compound, space group, case, functional, remark, formation energy per atom [eV per atom], expt.
calcite-type VBO3, R-3c, "spin-polarized, FM", PBE, -, -2.29, -
Sn3GeSi2N8, C2, -, PET-OMAD-S (machine-learned potential), -, -0.29, -
Ag2SiTeO6, R3, -, MACE-MPA-0 (machine-learned potential), -, -1.33, -
K2TaSbO6, P4/mmm, -, PBEsol, -, -2.20, -
In6GaPAs6, Imm2, -, PBE, -, -0.24, -
strontium hafnium selenide (SrHfSe6), -, 2D form, PBEsol, -, -0.90, -
molybdenum tungsten nitride (Mo2WN3), P-6m2, -, PBE, doubtful: it includes the strain energy of another functional's geometry, -0.25, -
calcium strontium titanium oxide (CaSrTi2O6), Amm2, -, PBEsol, doubtful: it includes the strain energy of another functional's geometry, -3.20, -
Cs3RbLi2In2I12, R3m, -, r2SCAN, -, -1.39, -
ZrSi4C5, I-4, -, PBEsol, -, -0.11, -
Nb2SeTe3, P3m1, -, rev-vdW-DF2, -, -0.51, -
PtAuZn2Ge2, R3m, -, LDA, doubtful: it includes the strain energy of another functional's geometry, -0.23, -
tantalum oxide (Ta2O5), Pbam, -, r2SCAN, doubtful: it includes the strain energy of another functional's geometry, -2.96, Ta2O5 (phase not stated): formation enthalpy -2027 kJ/mol
B2 AlRu, Pm-3m, -, PET-OMat-S (machine-learned potential), -, -0.63, formation enthalpy -120 kJ/mol
CuCo2As2O8, P1, -, PBE+U, -, -1.50, -
Cs2Tl2Br3F3, R3m, -, PET-MAD-S 1.6 (machine-learned potential), -, -1.92, -
tungsten chromium oxide (WCrO6), P4mm, -, PBE, -, -1.79, -
Ge3As4, P63/m, -, PET-OMat-S (machine-learned potential), -, 0.19, -
NdMn9Si4, I4/mcm, -, PBE, -, -0.37, -
CuNi3In2 intermetallic, P-6m2, -, PBEsol, -, -0.05, -
In2Al2SbPAs2, P1, P1 order with 56% unlike pairs, r²SCAN+D3(BJ), doubtful: it includes the strain energy of another functional's geometry, -0.39, -
titanium tungsten oxide (TiWO5), I4mm, -, LAK, doubtful: it includes the strain energy of another functional's geometry, -2.63, -
hafnium niobium vanadium oxide (HfNbV2O8), P2/m, -, SCAN, doubtful: it includes the strain energy of another functional's geometry, -3.03, -
W2CoNi intermetallic, Pmmm, -, r2SCAN, doubtful: it includes the strain energy of another functional's geometry, 0.16, -
TaMo3N4, P2/m, -, r2SCAN, -, -0.67, -
ScLaSi2O7, C2, -, PBE, -, -3.11, -
tantalum niobium vanadium nitride (Ta2Nb2VN5), Imm2, -, LDA, doubtful: it includes the strain energy of another functional's geometry, -1.60, -
Ni4SiGe, P-6m2, -, WC, doubtful: it includes the strain energy of another functional's geometry, -0.42, -
VSnS2Se2, P-3m1, -, PBE+D3(BJ), -, -0.52, -
CaNi2Ga2Al intermetallic, Cmcm, -, PBE, -, -0.51, -
MgCd4S5, I-4m2, -, PBEsol, -, -0.78, -
titanium tin sulfide (TiSnS4), P3m1, -, MACE-MPA-0+D3(BJ) (machine-learned potential), -, -0.93, -